Calculated properties

Within HSE, Zn3Ni2IrZr3(10-10) in No. 189 (12.2-Å-thick slab) is found to have a theoretical VBM–CBM gap of 0.00 eV.

Within r²SCAN, Ti on the Sn site (Ti_Sn) in SnZn2Se4 in No. 121 (1 in every 5 substituted) is found to have a unit cell dimension a of 5.675 Å, a c lattice constant of 11.15 Å, an average nearest-neighbor distance at the 4-coordinate dopant site of 2.406 Å and a relative variation of the volume per atom of -0.693 %.